Simulation summary

When the (100) surface plane of Al₅P₄As (Imm2) (d_slab = 7.8 Å) is calculated with SCAN, the conduction band minimum below the vacuum level is 4.2 eV.
When the (100) surface plane of Ge₂Si (C2/m) (17.8 Å layer with hydrogen surface passivation) is calculated with DFT (PBEsol), the conduction band minimum below the vacuum level is 3.6 eV.
When the (001) surface plane of NaCl-type strontium oxide (d_slab = 15.6 Å) is calculated with WC, the conduction band minimum below the vacuum level is 1.1 eV. Experimentally, SrO (Fm-3m) has an electron affinity of 1 eV.
When an isolated sheet of Bi₂Sb₂SeSTe₄ is calculated with DFT (PBE) (remark: doubtful), the conduction band minimum below the vacuum level is 4.9 eV.
When an isolated sheet of In₂SeS (R3m) (2L) is calculated with HSE06@PBE (remark: doubtful), the conduction band minimum below the vacuum level is 4.6 eV.
When the (010) surface of InGaAlP3 (Imm2) (7.9 Å film) is calculated with HSE06@PBE, the conduction band minimum below the vacuum level is 3.9 eV.
When the (112̄0) surface plane of zinc sulfide (R3m) (d_slab = 9.6 Å) is calculated with PBEsol+D3(BJ), the conduction band minimum below the vacuum level is 3.3 eV. Experimentally, ZnS (zincblende, F-43m) has an electron affinity of 3.9 eV.
When a slab cut parallel to the (112̄0) plane of strontium nitride fluoride (thickness ≈ 8 Å, indexed as {110} in the underlying cubic cell) is calculated with HSE06 hybrid DFT, the conduction band minimum below the vacuum level is 1.6 eV.
When the (100) surface plane of tetragonal germanium dioxide (d_slab = 11.2 Å) is calculated with DFT (PBE), the conduction band minimum below the vacuum level is 6.6 eV.
We ran DFT-LDA on a sheet of MnBiSbTe4 (R3m) (1 layer) and found that its conduction band minimum below the vacuum level is 4.2 eV.
When the (010) surface of In4AlAs2Sb3 (Cm) (8.9 Å film) is calculated with PBE+D3(BJ), the conduction band minimum below the vacuum level is 3.7 eV.
We ran DFT-LDA on the (112̄0) surface plane of Ga₅P₃As₂ (R3m) (d_slab = 5.9 Å) and found that its conduction band minimum below the vacuum level is 5.0 eV.
We ran optB86b-vdW on the (100) surface of orthorhombic Bi2Se3 (Pnma) (5.8 Å film) and found that its conduction band minimum below the vacuum level is 4.7 eV.
When an isolated sheet of SnGePBr is calculated with HSEsol, the conduction band minimum below the vacuum level is 4.3 eV.
We ran DFT (PBE) on the (112̄0) surface plane of Cd₃ZnSe₂Te₂ (P3m1) (d_slab = 6.7 Å) and found that its conduction band minimum below the vacuum level is 3.9 eV.
When the (110) surface plane of 3C-silicon carbide (6.2 Å layer with hydrogen surface passivation) is calculated with DFT (PBEsol), the conduction band minimum below the vacuum level is 2.8 eV.
When the (010) surface plane of TlGaAlP₃ (Imm2) (d_slab = 4.0 Å) is calculated with HSE06@PBE, the conduction band minimum below the vacuum level is 3.6 eV.
When a (10-10) film of Al6C3SeS2 (about 10 Å thick ({11-20} on the underlying hexagonal axes), with Sc for the outermost Al) is calculated with DFT (PBEsol), the conduction band minimum below the vacuum level is 1.9 eV.
When the (010) surface plane of HZO (Pc) (d_slab = 10.6 Å) is calculated with RPBE, the conduction band minimum below the vacuum level is 2.8 eV.
We ran DFT (PBEsol) on the (0001) surface plane of SiSn (P6₃/mmc) (6.9 Å layer with hydrogen surface passivation) and found that its conduction band minimum below the vacuum level is 4.0 eV.
When an isolated sheet of 2H-tin disulfide (4L) is calculated with HSE06@PBE, the conduction band minimum below the vacuum level is 5.0 eV. When SnS2 (P-3m1) is measured, the electron affinity is 4.16 eV (single crystal, 300 K, slight surface contamination, possible band bending, XPS and IPES).
When the (11-20) surface of SnPb2SeTe2 (P-3m1) (8.9 Å film) is calculated with DFT (PBEsol), the conduction band minimum below the vacuum level is 4.0 eV.
When a (100) film of HfO2 (about 12 Å thick) is calculated with HSE06@PBE, the conduction band minimum below the vacuum level is 3.0 eV.
When a V_H⁰ center (site 2 of 2) in a sheet of CaH₄CdO₄ (simulation box of 20 atoms) is calculated with PBE+D3(BJ) (remark: doubtful), the conduction band minimum below the vacuum level is 4.0 eV.
We ran RPBE on the (0001) surface plane of β-silicon nitride (d_slab = 4.4 Å) and found that its conduction band minimum below the vacuum level is 4.5 eV. When Si3N4 (amorphous) is measured, the electron affinity is 2 eV.
We ran HSE06@PBE on the (0001) surface plane of ilmenite-type lithium tantalate (R3̄) (d_slab = 19.3 Å) and found that its conduction band minimum below the vacuum level is 1.7 eV.
We ran DFT (PBEsol) on the (100) surface plane of CsCuO (Cmcm) (d_slab = 11.8 Å) and found that its conduction band minimum below the vacuum level is 1.4 eV.
We ran DFT (PBE) on the (001) surface plane of rock-salt lutetium nitride (d_slab = 7.1 Å) and found that its conduction band minimum below the vacuum level is 2.8 eV.
We ran DFT (PBEsol) on the (100) surface plane of wurtzite-derived zinc silicon nitride (d_slab = 5.2 Å) and found that its conduction band minimum below the vacuum level is 3.3 eV.
We ran DFT (PBE) on the (010) surface plane of GeSi₂N₄ (P2₁/m) (d_slab = 4.5 Å) and found that its conduction band minimum below the vacuum level is 5.2 eV.
When the (112̄0) surface plane of SnSi₃ (P3m1) (4.1 Å layer with hydrogen surface passivation) is calculated with HSE06 hybrid DFT, the conduction band minimum below the vacuum level is 2.5 eV.
When an isolated sheet of bismuth sulfide (R3̄m) (3L) is calculated with rev-vdW-DF2, the conduction band minimum below the vacuum level is 5.6 eV.